Simulation summary

Task: estimate the PBEsol result for a neutral O interstitial defect (O(i)) in tetragonal Sc2MnPt9 (space group P4/mmm) (cell size N_atoms = 24).
Answer: maximum host-atom displacement 0.268 Å

Q: What does vdW-DF2 give for Pd substituting for Pt (site 1 of 3) in Ta4Pt5Zn (space group P4/mmm) (10% Pd)?
A: The N(E) within ~0.4 eV of EF is 0.531 states/eV per atom.

Q: What does r2SCAN give for the (11-20) surface of rhombohedral Mg2CdZnTe4 (space group R3m) (9.0-Å-thick slab)?
A: The ionization potential is 5.8 eV.

Q: What does vdW-DF3-opt1 give for a (100) film of Pb2SnS3 (approximately 8 Å thick, {110} in cubic notation, with mercury replacing the outermost lead)?
A: The ionization potential is 5.3 eV.

Q: What does r2SCAN+SOC give for a neutral Sr-on-Rh antisite in SrRhNiGa2 (space group I-4m2) (25-atom cell, from the pure elements) (remark: doubtful: it includes the strain energy of another functional's geometry)?
A: The formation enthalpy is 4.0 eV.

Q: What does MACE-MPA-0 (machine-learned potential) give for monoclinic La2RuRh3Si2P2 (space group C2)?
A: The mean atomic volume is 17 Å³ per atom.

Q: What does optPBE-vdW give for the (110) surface of Ta3W4Mo (space group P4/mmm) (11.3 Å film)?
A: The N(E) within ~0.2 eV of EF is 0.699 states/eV per atom.

Task: estimate the BLYP result for monoclinic La4CSe3 (space group P2/c).
Answer: N(E) within ~0.4 eV of EF 0.417 states/eV per atom

Task: estimate the N12 result for a neutral Pt-site vacancy (V(Pt)) (site 1 of 3) in tetragonal Ca2Pt4Zn3Ga (space group P-4m2) (cell size N_atoms = 30).
Answer: N(E) within ~0.4 eV of EF 0.353 states/eV per atom

Q: What does MACE-MPA-0 (machine-learned potential) give for rhombohedral Hf2WGa3 (space group R-3m)?
A: The second-order elastic constant C44 is 92.06 GPa, the highest phonon frequency at q = 0 for the cell used in the calculation is 251.8 cm⁻¹, the isotropic Poisson ratio (VRH) is 0.319, the longitudinal sound speed in the polycrystalline material is 4.835 km s⁻¹, the aggregate shear-wave velocity VS is 2.495 km s⁻¹ and the elastic Debye temperature θD is 323.9 K.

Task: estimate the SevenNet-0 (machine-learned potential) result for RbMgBi (space group P4/nmm).
Answer: enthalpy of formation -0.5 eV per atom

Task: estimate the GAM result for a Bi dopant on a Te site (Bi(Te)) (site 1 of 2) in trigonal Mg3Zn3Se4Te2 (space group P3m1) (substitution level 1/6) (remark: doubtful: the moment doesn't fit the electron count, so bands are partly filled on this k-mesh).
Answer: M_tot per cell 0.556 μB and max. atomic spin moment ms 0.134 μB

Q: What does BEEF-vdW give for Ge substituting for Si in CaNi3Si2 (space group P6/mmm) (1 in 12)?
A: The N(E) within ~0.4 eV of EF is 0.563 states/eV per atom.

Q: What does HISS give for a F dopant on an O site (F(O)) in rhombohedral Sr3CaIrO6 (space group R-3c) (substitution level 1/24)?
A: The calculated widest band gap in the vicinity of the Fermi level is 2.308 eV, the calculated highest occupied to lowest unoccupied eigenvalue gap is 2.230 eV, the M_tot per cell is 3 μB and the max. atomic spin moment ms is 0.617 μB.

Task: estimate the PET-OMAD-S (machine-learned potential) result for Cu2SiSe2S (space group Cmc21).
Answer: enthalpy of formation -0.3 eV per atom

Task: estimate the LDA result for a P dopant on a S site (P(S)) (next to 3 Sn) in monoclinic HfSnS2Se2 (space group C2/m) (substitution level 1/8) (remark: doubtful).
Answer: M_tot per cell 0.396 μB and max. atomic spin moment ms 0.063 μB